Simulation summary

Ni3CoRhNb (R3m, rhombohedral)
functional: PBEsol
remark: not the ground state
average DOS within approximately ±0.4 eV of the Fermi level: 1.325 states/eV per atom
spin polarization near EF: -25.90 %
Hill shear modulus: 121.8 GPa
Hill-averaged Young's modulus: 312.6 GPa
highest zone-center phonon frequency of the computed cell: 422.0 cm^-1
largest on-site spin moment: 0.920 μB

Al6Ga3ZrHf2 (Fmmm, orthorhombic), at p = 4 GPa
functional: WC
average DOS within approximately ±0.4 eV of the Fermi level: 0.309 states/eV per atom

LuWO4 (P2/c)
functional: r2SCAN+D3(BJ)
average DOS within approximately ±0.4 eV of the Fermi level: 0.386 states/eV per atom

ZnLuLi (P-62m, hexagonal)
functional: WC
average DOS within approximately ±0.4 eV of the Fermi level: 0.817 states/eV per atom

VMoSi3Ge (Cm)
functional: PBEsol
average DOS within approximately ±0.4 eV of the Fermi level: 0.339 states/eV per atom
Hill shear modulus: 153.2 GPa
Hill-averaged Young's modulus: 362.5 GPa
highest zone-center phonon frequency of the computed cell: 401.3 cm^-1
ΔH_mix relative to VMoSi4 (C2/m) and VMoGe4 (C2/m): 17.22 meV per atom
Voigt-Reuss-Hill Poisson ratio ν_VRH: 0.183

Ti2HfBa3P6 (C2/m, monoclinic)
functional: PBEsol
average DOS within approximately ±0.4 eV of the Fermi level: 0.304 states/eV per atom
Hill shear modulus: 40.95 GPa
Hill-averaged Young's modulus: 104.2 GPa
highest zone-center phonon frequency of the computed cell: 320.5 cm^-1
ΔH_mix relative to BaTiP2 (R-3m) and BaHfP2 (R-3m): 8.035 meV per atom
Voigt-Reuss-Hill Poisson ratio ν_VRH: 0.272

AlMg3B8 (P6/mmm, hexagonal)
functional: r2SCAN+rVV10
average DOS within approximately ±0.4 eV of the Fermi level: 0.181 states/eV per atom

Pb3La4GeO4 (I4mm, tetragonal)
functional: PBEsol
remark: doubtful
average DOS within approximately ±0.4 eV of the Fermi level: 0.321 states/eV per atom

pyrite-type ruthenium ditelluride, at p = 3 GPa
functional: PBEsol
remark: doubtful: two programs disagree under PBEsol
average DOS within approximately ±0.4 eV of the Fermi level: 0.630 states/eV per atom

Ga2In2N3As (Pm, monoclinic)
functional: PBEsol
average DOS within approximately ±0.4 eV of the Fermi level: 0.126 states/eV per atom
Hill shear modulus: 45.83 GPa
Hill-averaged Young's modulus: 121.5 GPa
highest zone-center phonon frequency of the computed cell: 557.2 cm^-1
Voigt-Reuss-Hill Poisson ratio ν_VRH: 0.325
calculated Vickers hardness (empirical relation): 6.920 GPa

V2W2SSe7 (P3m1, trigonal)
functional: HSE06
average DOS within approximately ±0.4 eV of the Fermi level: 0.072 states/eV per atom
spin polarization near EF: 34.76 %
largest on-site spin moment: 1.235 μB

titanium monosulphide (P6_3/mmc, hexagonal)
functional: HSE06
average DOS within approximately ±0.4 eV of the Fermi level: 0.358 states/eV per atom

NbTaMoC3 (P-3m1, trigonal)
functional: HSE06
average DOS within approximately ±0.4 eV of the Fermi level: 0.342 states/eV per atom
Hill shear modulus: 232.6 GPa
Hill-averaged Young's modulus: 571.2 GPa
stiffness matrix element C11: 645.7 GPa
stiffness matrix element C12: 180.4 GPa
stiffness matrix element C13: 223.0 GPa

CrIr3 (P2/m)
functional: LDA
remark: not the ground state
average DOS within approximately ±0.4 eV of the Fermi level: 1.076 states/eV per atom
largest on-site spin moment: 0.850 μB

PdMg (R-3m)
functional: HSEsol
average DOS within approximately ±0.4 eV of the Fermi level: 0.322 states/eV per atom

tungsten(IV) oxide (Fm-3m, cubic)
functional: PBEsol+SOC
average DOS within approximately ±0.4 eV of the Fermi level: 1.197 states/eV per atom